r²SCAN predicts that HfMo2Nb (Fm-3m, No. 225) has a 5d orbital population per Hf atom (occupied states) of 3.0, a hafnium 5d band centre (filled states only, Fermi level at zero) of -1.82 eV, a 4d orbital population per Nb atom (occupied states) of 4.1, a niobium 4d band centre (filled states only, Fermi level at zero) of -1.89 eV, a 4d orbital population per Mo atom (occupied states) of 5.3 and a molybdenum 4d band centre (filled states only, Fermi level at zero) of -1.71 eV.